{"formula": "ZrTiNbPd", "sg": "Cmm2", "xc": "optPBE-vdW", "N(E) within ~0.4 eV of EF [states/eV per atom]": 1.004}
{"formula": "Sc3SiTe2", "sg": "C2/m", "xc": "WC", "N(E) within ~0.4 eV of EF [states/eV per atom]": 0.439}
{"formula": "InGa5P3Bi3", "sg": "P3m1", "xc": "r2SCAN+SOC", "N(E) within ~0.4 eV of EF [states/eV per atom]": 0.179}
{"formula": "Lu2HfN3", "sg": "P-3m1", "xc": "GGA-PBEsol", "N(E) within ~0.4 eV of EF [states/eV per atom]": 0.170}
{"formula": "Nb6Pt3CuNi2", "sg": "C2/m", "case": "at 5 GPa", "xc": "r²SCAN", "N(E) within ~0.4 eV of EF [states/eV per atom]": 0.633}
{"formula": "HfZrPtTe4S2", "sg": "Cm", "xc": "LAK", "N(E) within ~0.4 eV of EF [states/eV per atom]": 0.311}
{"formula": "Sn2PtWS3Se5", "sg": "Pm", "xc": "LDA", "N(E) within ~0.4 eV of EF [states/eV per atom]": 0.344}
{"formula": "rock-salt CuO", "xc": "HSE06+D3(BJ)", "N(E) within ~0.4 eV of EF [states/eV per atom]": 0.559, "highest zone-center phonon frequency of the computed cell [cm-1]": 477.3}